According to HSE06 (partly with r2SCAN force constants) + T-matrix, a La dopant on a C site (LaC) in 3C-SiC in F-43m, No. 216 (charge state +3, La relaxed off-center) (remark: not checked against measurements; the defect's scattering is probably a little low; a charged defect's resonance can depend on the cell's size; from a small supercell, whose images affect the defect strongly) has a ν_res, lowest resonant scattering frequency of phonons, sharp or broad, from phase shifts of 2.9 THz.
According to r2SCAN + T-matrix, a Sn dopant on a P site (SnP) in zinc blende AlP in F-43m, No. 216 (charge state -1) (remark: not checked against measurements; the defect's scattering is probably a little low; a charged defect's resonance can depend on the cell's size) has a ν_res, lowest resonant scattering frequency of phonons, sharp or broad, from phase shifts of 2.5 THz.
According to r2SCAN + T-matrix, Sb on B's site in zinc-blende BP in F-43m (neutral) (remark: not checked against measurements; rough, as its electronic state depends on the k-points) has a ν_res, lowest resonant scattering frequency of phonons, sharp or broad, from phase shifts of 2.4 THz.
According to PBEsol (partly with r2SCAN force constants) + T-matrix, a C dopant on an In site (CIn) in c-In2O3 (In position with site symmetry C2, charge state q = +1, C off-centre in the optimised geometry, similar to an interstitial with a neighbouring vacancy) (remark: not checked against measurements; the defect's scattering is probably a little low; a charged defect's resonance can depend on the cell's size; rough, as an atom is too loosely held to be harmonic) has a ν_res, lowest resonant scattering frequency of phonons, sharp or broad, from phase shifts of 2.2 THz.
At the HSE06 (partly with r2SCAN force constants) + T-matrix level, a Zn dopant on a Ga site (ZnGa) in α-Ga2O3 in R-3c, No. 167 (charge state -1) (remark: not checked against measurements; the defect's scattering is probably a little low; a charged defect's resonance can depend on the cell's size) shows a ν_res, lowest resonant scattering frequency of phonons, sharp or broad, from phase shifts of 4.0 THz.
At the PBEsol (partly with r2SCAN force constants) + T-matrix level, an In dopant on a Be site (InBe) in wurtzite BeO (charge state -1) (remark: not checked against measurements; the defect's scattering is probably a little low; a charged defect's resonance can depend on the cell's size; from a small supercell, whose images affect the defect strongly) shows a ν_res, lowest resonant scattering frequency of phonons, sharp or broad, from phase shifts of 3.1 THz.
According to HSE06 (partly with r2SCAN force constants) + T-matrix, a Zn dopant on a Si site (ZnSi) in beta-Si3N4 (charge state -2) (remark: not checked against measurements; the defect's scattering is probably a little low; a charged defect's resonance can depend on the cell's size; this method makes the pure crystal's conductivity far too high) has a ν_res, lowest resonant scattering frequency of phonons, sharp or broad, from phase shifts of 4.6 THz.
At the PBEsol (partly with r2SCAN force constants) + T-matrix level, substitutional B (BSi) in diamond cubic Si in Fd-3m, No. 227 (charge state -1) (remark: not checked against measurements) shows a ν_res, lowest resonant scattering frequency of phonons, sharp or broad, from phase shifts of 6.4 THz.